Germanium at the aluminum position (next to 3 As and 1 P) in Al$_2$PAs (space group R3m) (+0.5% biaxial strain in the (0001) plane (cubic {111}), 1 in 14 substituted) was studied in GGA-PBEsol, where its substitutional energy equals 1.7 eV.
Within PET-OMat-S (machine-learned potential), titanium at the gallium position in GaInAg$_2$Te$_4$ (space group I$\bar{4}$) (1 out of 5) is found to have a substitutional energy of -0.2 eV.